Computed values

When a defect pair of a beryllium-on-silicon substitution and a vanadium-on-silicon substitution in 4H-silicon carbide (4H polytype, charge 0, spin 1/2, on the hexagonal site of Si and the quasi-cubic site of Si, about C1 symmetry, nucleus: C with 1 Be at 1.82 Å and 3 Si at 1.85 to 1.87 Å, 3.19 Å from the atom with the most spin) is calculated with r²SCAN on HSE06 geometries (remark: in a test radical the isotropic part was over 25% off the all-electron value), the carbon-13 contact hyperfine coupling is 20.6 MHz and the dipolar ¹³C hyperfine coupling constant T (A∥ = a_iso + 2T) is 8.53 MHz.
When substitutional palladium (Pd_{C}) in cubic diamond (carbon) (charge +1, spin 1/2, about C3v symmetry, nucleus: C with 3 C at 1.49 Å and 1 Pd at 1.86 Å, with the most spin) is calculated with r²SCAN on HSE06 geometries (remark: in a test radical the isotropic part was over 25% off the all-electron value), the carbon-13 contact hyperfine coupling is 94.5 MHz and the dipolar ¹³C hyperfine coupling constant T (A∥ = a_iso + 2T) is 56.9 MHz.